Simulation summary

A Cl atom (in Cl5Si2; bonded to Si, and to Hf of the surface; accepting an H bond from O) of the adsorbed product of the step O-H* + Si2Cl6 → O-Si(SiCl3)Cl2* + HCl (SiCl3 = trichlorosilyl) on hydroxyl-covered monoclinic HfO2(001) with a bridging OH density of 7.6 × 10¹⁴ cm⁻² (coverage 0.95 per nm²) was studied in r2SCAN ΔSCF on r2SCAN+rVV10 geometries (remark: not checked against measurements; the product may have lower forms), where its core-level Cl 2p3/2 binding-energy shift (relative to Cl bonded to Si in gaseous Si2Cl6) equals -2.54 eV, its initial-state part of the Cl 2p3/2 shift (relative to Cl bonded to Si in gaseous Si2Cl6) equals -1.12 eV and its final-state (screening) part of the Cl 2p3/2 shift (relative to Cl bonded to Si in gaseous Si2Cl6) equals -1.42 eV.